crystal, case, functional, remark, "E_th (thermochemical, 0 K) [eV]"
gas-phase dissociative electron attachment e⁻ + AsMe3 → AsMe2 + CH3⁻, -, B2GP-PLYP-D3(BJ)//ωB97X-D3(BJ), not checked against measurements, 2.72
gas-phase dissociative ionization e⁻ + Si(OMe)3(OAc) → Si(OMe)2(OAc) + OCH3⁺ (rearranged) + 2 e⁻, -, ωB97M-V//ωB97X-D3(BJ), not checked against measurements, 12.15
gas-phase electron-impact dissociative ionization MnO2F + e⁻ → O⁺ + MnOF + 2e⁻, -, B2GP-PLYP-D3(BJ)//ωB97X-D3(BJ), not checked against measurements; a ground state's spin is unsure; spin-contaminated, 17.63
gas-phase ion-pair formation e⁻ + ZrCl3(OSiMe3) → ZrCl2(OSiMe3)⁺ (rearranged) + Cl⁻ + e⁻, -, B2GP-PLYP-D3(BJ)//ωB97X-D3(BJ), not checked against measurements, 8.17
gas-phase DEA pathway from SiCl2(NCO) to the fragment anion NCO⁻ and its neutral counterpart SiCl2, -, CCSD(T)//ωB97X-D3(BJ), not checked against measurements, -0.45
formation of the loosely bound complex S(O)H2⁻ and a free O atom by DEA to SO2H2 in the gas phase, -, r2SCAN-D4//ωB97X-D3(BJ), not checked against measurements, 3.61
ion-pair process e⁻ + GeCl2(C2H4) → [GeCl2]⁻ + [C2H4]⁺ + e⁻ (gas phase), -, CCSD(T)//ωB97X-D3(BJ), not checked against measurements, 9.25
gas-phase ion-pair formation e⁻ + IrCp(CO)(PF3) → IrCp(CO)⁺ + PF3⁻ + e⁻, -, ωB97M-V//ωB97X-D3(BJ), not checked against measurements, 10.15
the gas-phase dissociative electron attachment e⁻ + InHMeCl → InHCl⁻ + CH3, -, CCSD(T)//ωB97X-D3(BJ), not checked against measurements, 0.47
gas-phase dissociative electron attachment e⁻ + Si(iPr)Cl2 → SiCl2 + iPr⁻, -, CCSD(T)//ωB97X-D3(BJ), not checked against measurements, 1.99
the gas-phase dissociative ionization e⁻ + ZnEt2(NH3) → ZnEt(NH3) + C2H5⁺ + 2 e⁻, -, B2GP-PLYP-D3(BJ)//ωB97X-D3(BJ), not checked against measurements, 10.91
"the gas-phase dissociative electron attachment e⁻ + Ir(MeCp)(C4H6) → Ir(MeCp)⁻ + 1,3-C4H6", ligand: butadiene, PBE0-D3(BJ)//ωB97X-D3(BJ), not checked against measurements, 3.76